Relaxed structures from a DFT study of a C dangling bond (backed by three Si, a C adatom over a second-layer C) near the interface of nitrided SiO2 on the polar faces of 4H-SiC

They can include metastable forms and reference structures, such as a clean host or a free molecule. Learned potentials proposed many of the starting structures, and made any amorphous part.

A reaction's end (C83H3N13O62Si122, charge +1, net moment 1 μB), relaxed in HSE06:
283
Lattice="11.0972 0 0 -0.4268 11.089 0 -0.4669 -0.38 26.8402" pbc="T T T"
C 7.987 0.704 0.55
C 2.026 2.063 0.727
C 3.283 7.294 0.695
C 0.2 7.948 0.684
C 10.126 2.942 0.812
C 6.333 6.522 0.756
N 5.002 1.381 0.941
C 1.211 5.062 0.878
N 8.369 8.791 0.903
N 5.401 9.571 0.885
N 10.54 10.974 0.915
N 7.09 3.612 0.986
N 4.189 4.287 0.992
N 9.243 5.828 1.024
N 2.446 10.253 0.959
Si 9.725 1.138 1.314
Si 5.021 7.858 1.289
Si 1.987 8.553 1.334
Si 10.041 9.291 1.3
Si 7.099 10.013 1.26
Si 1.573 0.328 1.366
Si 6.679 1.906 1.353
Si 3.755 2.592 1.371
Si 0.761 3.335 1.432
Si 8.771 4.14 1.438
Si 5.838 4.783 1.442
Si 2.942 5.521 1.432
Si 8.041 7.081 1.409
Si 4.135 10.762 1.371
Si -0.166 6.253 1.471
C 9.678 1.138 3.221
C 6.705 1.861 3.247
C 4.987 7.778 3.206
C 1.986 8.501 3.235
C 10.12 9.243 3.216
C 7.123 10.034 3.191
C 1.573 0.383 3.259
C 3.708 2.596 3.269
C 0.741 3.338 3.302
C 8.825 4.093 3.306
C 5.85 4.834 3.31
C 2.877 5.569 3.302
C -0.126 6.293 3.324
C 7.972 7.062 3.286
C 4.137 10.738 3.26
Si 8.831 10.491 3.842
Si 6.272 0.146 3.876
Si 3.281 0.874 3.89
Si 0.294 1.609 3.882
Si 8.4 2.358 3.886
Si 5.423 3.095 3.895
Si 2.449 3.835 3.91
Si 10.54 4.566 3.918
Si 7.55 5.334 3.921
Si 4.578 6.069 3.905
Si 1.585 6.79 3.905
Si 9.682 7.542 3.901
Si 6.692 8.304 3.859
Si 3.704 9.01 3.861
Si 0.716 9.742 3.869
C 6.271 0.144 5.78
C 3.284 0.879 5.79
C 0.293 1.613 5.78
C 8.403 2.358 5.781
C 5.428 3.1 5.786
C 2.442 3.841 5.797
C 10.539 4.576 5.799
C 7.549 5.332 5.804
C 4.573 6.07 5.796
C 1.58 6.794 5.797
C 9.679 7.54 5.79
C 6.687 8.289 5.771
C 3.704 9.009 5.772
C 0.719 9.741 5.774
C 8.828 10.485 5.752
Si 1.574 0.375 6.379
Si 9.676 1.118 6.374
Si 6.699 1.866 6.407
Si 3.726 2.609 6.392
Si 0.726 3.346 6.387
Si 8.824 4.091 6.396
Si 5.845 4.831 6.413
Si 2.87 5.57 6.408
Si -0.136 6.31 6.399
Si 7.969 7.056 6.409
Si 4.988 7.79 6.411
Si 2.002 8.514 6.403
Si 10.106 9.259 6.39
Si 7.121 10.003 6.398
Si 4.14 10.734 6.395
C 1.576 0.375 8.29
C 9.671 1.117 8.259
C 6.696 1.87 8.302
C 3.735 2.615 8.277
C 0.722 3.353 8.274
C 8.818 4.097 8.272
C 5.84 4.83 8.306
C 2.87 5.569 8.293
C -0.142 6.317 8.28
C 7.971 7.053 8.306
C 4.984 7.787 8.309
C 1.998 8.51 8.308
C 10.105 9.258 8.29
C 7.119 10.001 8.3
C 4.142 10.735 8.3
Si 2.033 2.127 8.825
Si 10.935 -0.109 8.87
Si 7.97 0.636 8.926
Si 4.992 1.375 8.932
Si 10.081 2.85 8.85
Si 7.121 3.601 8.926
Si 4.14 4.338 8.941
Si 1.155 5.109 8.88
Si 9.257 5.814 8.921
Si 6.263 6.554 8.937
Si 0.282 8.027 8.936
Si 8.399 8.776 8.933
Si 5.417 9.5 8.945
Si 2.45 10.219 8.894
Si 3.284 7.283 8.95
C 2.047 2.113 10.711
C 10.078 2.846 10.704
C 1.154 5.113 10.747
C -0.144 -0.099 10.806
C 7.982 0.642 10.824
C 4.983 1.373 10.834
C 7.127 3.605 10.819
C 9.261 5.811 10.821
C 6.263 6.555 10.833
C 0.272 8.027 10.845
C 8.409 8.79 10.831
C 2.432 10.223 10.85
C 4.135 4.331 10.853
C 3.268 7.283 10.858
C 5.402 9.497 10.852
Si 1.579 0.399 10.991
Si 0.708 3.354 11.146
Si 9.692 1.167 11.429
Si 6.696 1.884 11.439
Si 8.849 4.077 11.423
Si 7.978 7.055 11.431
Si 3.714 2.606 11.478
Si 5.856 4.831 11.471
Si 2.837 5.55 11.483
Si -0.135 6.287 11.474
Si 4.976 7.76 11.495
Si 1.965 8.487 11.495
Si 10.113 9.268 11.481
Si 7.114 10.009 11.457
Si 4.145 10.745 11.484
C 0.743 3.305 12.879
C 9.724 1.174 13.314
C 6.681 1.891 13.307
C 8.891 4.058 13.332
C 7.988 7.064 13.293
C 7.107 10.017 13.341
C 3.678 2.608 13.389
C 5.894 4.837 13.377
C 2.822 5.512 13.407
C -0.139 6.267 13.412
C 4.959 7.729 13.413
C 1.952 8.491 13.375
C 10.114 9.315 13.387
C 4.115 10.722 13.379
Si 0.311 1.859 13.942
Si 8.406 2.366 13.917
Si 2.224 3.761 13.874
Si -0.402 4.424 13.862
Si 7.648 5.335 13.911
Si 3.669 8.977 13.947
Si 8.806 10.557 13.941
Si 6.263 0.172 13.962
Si 5.431 3.139 13.999
Si 9.662 7.579 13.961
Si 6.692 8.27 13.969
Si 3.365 0.91 14.117
Si 4.547 5.966 14.051
Si 1.553 6.715 14.087
C 1.549 0.446 14.16
Si 0.697 9.689 14.158
C 0.692 3.393 15.105
H 1.518 0.49 15.269
H 6.707 8.267 15.448
O 8.435 2.194 15.55
O 7.931 5.434 15.521
O 3.455 8.898 15.562
O 8.606 10.744 15.574
N 6.367 0.425 15.695
O 3.761 1.004 15.706
O 4.542 5.669 15.683
N 9.492 7.734 15.67
N 5.439 3.133 15.752
N 1.626 6.711 15.86
N 0.724 9.3 15.871
Si 7.987 0.76 16.196
Si 5.174 1.507 16.338
Si 2.13 8.337 16.322
Si 8.979 6.271 16.427
Si 5.02 4.507 16.739
O 10.337 5.379 16.672
Si -0.633 8.682 16.746
Si 0.599 6.153 17.181
O 6.114 5.192 17.718
O 8.235 6.732 17.75
O 0.012 7.574 17.741
O 7.968 0.874 17.77
O 3.927 3.915 17.819
O 2.611 8.311 17.833
O 5.035 1.571 17.948
O 9.773 9.617 17.861
Si 6.887 6.347 18.537
O 1.148 5.575 18.613
O 5.992 7.685 18.686
O 0.311 0.598 18.793
Si 4.028 2.584 18.758
O 2.576 1.903 18.903
Si 10.03 10.441 19.227
Si 7.645 0.38 19.27
O 2.076 10.35 19.332
O 6.05 10.338 19.298
Si 2.487 8.79 19.358
Si 1.756 0.684 19.529
Si 5.558 8.841 19.735
O 9.024 -0.249 19.781
O 7.443 5.804 19.941
Si 0.685 6.324 20.025
O 3.969 8.755 19.983
O 7.418 1.718 20.136
O 10.146 6.183 20.125
O 1.446 7.778 20.085
O 4.592 2.823 20.239
O -0.364 9.8 20.573
Si 8.808 5.498 20.758
O 8.922 3.873 20.856
O 1.459 0.839 21.126
O 6.247 8.467 21.135
Si 7.913 2.696 21.339
O 1.189 5.622 21.401
Si 5.119 2.619 21.75
Si 0.229 10.685 21.822
O 6.543 3.377 21.891
O 5.426 1.077 22.161
O 8.572 6.106 22.226
O 7.642 10.409 22.166
O 8.637 1.833 22.503
Si 6.632 9.206 22.5
O 10.552 0.092 22.755
O 3.993 3.124 22.773
O 1.27 9.926 22.804
Si 8.993 0.334 23.001
Si 1.292 5.766 23.002
O 5.342 9.818 23.245
O 7.346 8.146 23.44
Si 5.293 0.235 23.536
Si 7.732 6.596 23.492
O 2.338 6.91 23.451
O 1.835 4.364 23.559
O 6.398 5.7 23.683
O -0.094 6.113 23.748
O 3.739 0.206 23.895
Si 3.19 3.664 24.051
Si 2.04 10.36 24.166
O 8.646 0.021 24.57
O 4.578 7.318 24.688
O 6.156 0.862 24.777
O 4.197 4.685 24.796
Si 5.291 5.868 24.833
O 8.639 6.53 24.809
Si 2.983 7.52 24.789
O 2.549 9.048 24.934
O 1.516 0.139 25.136
O 2.655 2.539 25.085
Si 10.125 6.05 25.101
O -0.046 2.17 25.227
O 8.278 2.368 25.363
Si 7.615 0.865 25.507
O 9.982 4.474 25.489
Si 1.43 1.659 25.686
Si 9.739 2.915 25.831
O 2.536 6.712 26.135
O -0.3 7.142 26.136
O 6.109 5.883 26.221
H 0.784 4.686 26.629
